First-principles data

polar Pca2₁ ZrO2 containing Sc on 6.25% of cation sites together with compensating O-site vacancies on 1.56% of O sites, (111) film, in-plane biaxial strain -2%, a single quasi-random Zr30Sc2O63 configuration by DFT (LDA) (remark: not checked against measurements) => average clamped static dielectric constant 23.7, ε_zz^S (static, z along the film normal) 24.1, average ion-clamped dielectric constant ε_∞ 5.45, ε_aa(0) at fixed strain, a being the long axis 20.1, ε_b at fixed strain (static) 24.4, polar-axis (c) static dielectric constant, strain-clamped 26.5
polar orthorhombic (Pca21) HfO2 with Si on 6.25% of the cation sites, (111) film at -1% biaxial strain, one quasi-random Hf30Si2O64 cell by DFT-PBEsol (remark: not checked against measurements) => average clamped static dielectric constant 24.0, ε_zz^S (static, z along the film normal) 23.8, average ion-clamped dielectric constant ε_∞ 5.03, ε_aa(0) at fixed strain, a being the long axis 19.9, ε_b at fixed strain (static) 26.6, polar-axis (c) static dielectric constant, strain-clamped 25.4